{"formula": "La2Pd4NiSb3", "sg": "P-4m2", "case": "neutral La vacancy, 30-atom cell", "xc": "optB88-vdW", "density of states within about 0.4 eV of the Fermi level [states/eV per atom]": 0.806}
{"formula": "Cu4Mg2Ca", "sg": "I4/mmm, tetragonal", "case": "(100) facet, thickness t = 6.6 Å", "xc": "hybrid DFT (HSE06)", "work function [eV]": 3.97}
{"formula": "Sn3Ge8Si3", "sg": "Cm", "xc": "hybrid DFT (HSE06)", "density of states within about 0.4 eV of the Fermi level [states/eV per atom]": 0.027}
{"formula": "GaRh2CaSi", "sg": "I4mm, tetragonal", "case": "Sn at the Ga position, 1 out of 5", "xc": "AM05", "remark": "doubtful: it includes the strain energy of another functional's geometry", "substitution energy [eV]": 0.36}
{"formula": "PtSi2", "sg": "Pnnm, orthorhombic", "xc": "DFT (PBEsol)", "energy of formation [eV per atom]": -0.50}
{"formula": "Ru2CaC2", "sg": "I4/mmm, tetragonal", "xc": "r2SCAN+SOC", "energy of formation [eV per atom]": 0.03}
{"formula": "Ga2S2Te", "sg": "R-3m", "xc": "DFT-LDA", "density of states within about 0.2 eV of the Fermi level [states/eV per atom]": 0.247, "shear modulus (Hill average) [GPa]": 19.82, "Young's modulus (Hill average) [GPa]": 52.31, "elastic constant C11 [GPa]": 129.0, "elastic constant C12 [GPa]": 53.28, "elastic constant C13 [GPa]": 24.87}
{"formula": "Te2As2Se", "case": "two-dimensional structure", "xc": "LAK", "ionization potential [eV]": 4.91}
{"formula": "TiPd4Al3", "sg": "R-3m", "xc": "MS1", "density of states within about 0.4 eV of the Fermi level [states/eV per atom]": 0.459}
{"formula": "GaAlIr2Ba4", "sg": "Pm, monoclinic", "xc": "HSE12s", "calculated band gap [eV]": 0.00}
{"formula": "Hf2GaN", "sg": "R3m", "case": "(11-20) surface, 7.9 Å film", "xc": "DFT (r2SCAN)", "calculated band gap [eV]": 0.00}
{"formula": "SnInBr3", "sg": "R-3, rhombohedral", "case": "(10-10) facet, thickness t = 4.5 Å", "xc": "HSE12s", "calculated smallest direct gap [eV]": 3.566}
{"formula": "PdAl2", "sg": "Fm-3m", "case": "Pt substituting for Pd, 12.5% Pt", "xc": "MS-B86bl", "density of states within about 0.4 eV of the Fermi level [states/eV per atom]": 0.387}
{"formula": "Fe5Pt2PdNi2", "sg": "P4mm", "case": "Mo substituting for Fe (next to 4 Fe and 8 Ni), 10% Mo", "xc": "SOGGA", "density of states within about 0.4 eV of the Fermi level [states/eV per atom]": 0.878, "spin polarisation near the Fermi level [%]": -33.28, "net spin moment of the cell [μB]": 27.08, "largest spin moment on one atom [μB]": 2.839}
{"formula": "Ni2Cu4Sc5Mg", "sg": "Cm, monoclinic", "xc": "hybrid DFT (HSE06)", "calculated band gap [eV]": 0.00}
{"formula": "CdPbOCl2", "sg": "P21/c, monoclinic", "case": "neutral vacancy on the Cl sublattice (2-fold site), periodic cell with 40 atoms", "xc": "DFT-LDA", "net spin moment of the cell [μB]": 1, "largest spin moment on one atom [μB]": 0.497}
{"formula": "LaPTe", "sg": "Pnma", "xc": "DFT-LDA", "remark": "doubtful: it includes the strain energy of another functional's geometry", "energy of formation [eV per atom]": -1.24}
{"formula": "SrCF", "sg": "C2/m, monoclinic", "xc": "PBEsol+D3(BJ)", "mean electron mass [electron masses]": 0.88}
{"formula": "VSe2", "case": "I at the Se position in a sheet, 4.17% I substitution", "xc": "HLE16", "calculated gap between filled and empty levels [eV]": 0.000}
{"formula": "SnGa3Ag12", "sg": "P4/mmm, tetragonal", "case": "Si at the Ga position (site 2 of 2), 1 out of 6", "xc": "DFT (PBEsol)", "substitution energy [eV]": 0.70}
{"formula": "AlIn7N8", "sg": "P3m1, trigonal", "case": "neutral O interstitial defect, periodic cell with 48 atoms", "xc": "DFT (r2SCAN)", "calculated widest gap near the Fermi level [eV]": 0.354, "calculated gap between filled and empty levels [eV]": 0.354}
{"formula": "Zn3Mg2S5", "sg": "I-4m2, tetragonal", "case": "(100) facet, thickness t = 5.8 Å", "xc": "hybrid DFT (HSE06)", "calculated smallest direct gap [eV]": 3.415}
{"formula": "Mo3Hf2Si4", "sg": "P21/c, monoclinic", "case": "(010) facet, thickness t = 13.4 Å", "xc": "rev-vdW-DF2", "density of states within about 0.2 eV of the Fermi level [states/eV per atom]": 0.560}
{"formula": "AgSb2F12", "sg": "P-1, triclinic", "xc": "HSE06+D3(BJ)", "density of states within about 0.4 eV of the Fermi level [states/eV per atom]": 0.170}
{"formula": "SnMoSe4", "case": "sheet", "xc": "DFT-LDA", "work function [eV]": 5.73}
{"formula": "MoCs2Cl4I2", "sg": "I4/mmm, tetragonal", "case": "neutral vacancy on the Cs sublattice, periodic cell with 36 atoms", "xc": "hybrid DFT (HSE06)", "net spin moment of the cell [μB]": 7, "largest spin moment on one atom [μB]": 1.593}
{"formula": "BiPd14Pt", "sg": "Amm2, orthorhombic", "xc": "hybrid DFT (HSE06)", "density of states within about 0.4 eV of the Fermi level [states/eV per atom]": 1.101}
{"formula": "Mo3TaS4Se4", "case": "N at the S position (site 2 of 4) in a sheet, 1 out of 12", "xc": "r2SCAN+SOC", "remark": "doubtful: it includes the strain energy of another functional's geometry", "substitution energy [eV]": 1.55}
{"formula": "Ni2CoTe2", "sg": "Ibam, orthorhombic", "case": "(010) facet, thickness t = 10.4 Å", "xc": "MACE-MPA-0 (machine-learned potential)", "surface energy [J/m²]": 0.15}
{"formula": "La2OS2", "sg": "Cmc21, orthorhombic", "case": "(010) facet, thickness t = 22.9 Å", "xc": "r2SCAN+D4", "remark": "doubtful: it includes the strain energy of another functional's geometry", "surface energy [J/m²]": 0.99}
{"formula": "Al4Ag2La3", "sg": "C2/m, monoclinic", "xc": "MS0", "remark": "doubtful: it includes the strain energy of another functional's geometry", "energy of formation [eV per atom]": -0.49}
{"formula": "Rh6CaGe3Sb", "sg": "P-6m2, hexagonal", "case": "Si at the Ge position, 1 out of 9", "xc": "PET-OMat-S (machine-learned potential)", "substitution energy [eV]": -0.47}